Computed values

GGA-PBE predicts that Pt$_3$Fe$_7$Mn$_2$Si$_8$ [P4/mmm, tetragonal] has a volume of 11.7 Å^3/atom.
r²SCAN gives KBC$_5$ [I$\bar{4}$m2, tetragonal] a calculated lowest direct bandgap of 2.60 eV.
r2SCAN+rVV10 predicts that Be4OF6 [C2] has a calculated band gap E$_g$ of 9.07 eV.
HSE gives ThNF [R$\bar{3}$m, rhombohedral] a net spin moment of 0.00 μB/atom.
r²SCAN gives NaBiCu2O4 [Cmcm] a net spin moment of 0.00 μB/atom.
r²SCAN predicts that Y2ScGe2 [Pnma] has a volume of 24.4 Å^3/atom.
r2SCAN+rVV10 predicts that Ti$_2$K$_2$O$_5$ [C2/m, monoclinic] has a calculated band gap E$_g$ of 3.79 eV.
r²SCAN predicts that U$_3$N$_5$ [R$\bar{3}$m, rhombohedral] has a net spin moment of 0.38 μB/atom.
r2SCAN+rVV10 gives Ni$_2$K$_2$Cs$_4$O$_7$ [P$\bar{1}$, triclinic] a volume of 20.6 Å^3/atom.
r²SCAN predicts that Co$_3$ZnO$_4$ [Pmn2$_1$, orthorhombic] has a crystallographic density D$_x$ of 5.45 g/cm³ and an E$_{coh}$ per atom of 4.60 eV atom⁻¹.
r2SCAN linear response predicts that MnLiAs [P4/nmm, tetragonal] (transition: Néel) has a Curie-Weiss temperature from linear response of -3119 K.
Experiment gives AlBiO3 (perovskite, R3c) a density of 8.201 g/cm³ (from unit-cell volume). r2SCAN+rVV10 predicts that AlBiO$_3$ [Cm, monoclinic] has a crystallographic density D$_x$ of 8.07 g/cm³, a formation energy with respect to competing phases of 36 meV/atom and an E$_{coh}$ per atom of 5.29 eV atom⁻¹.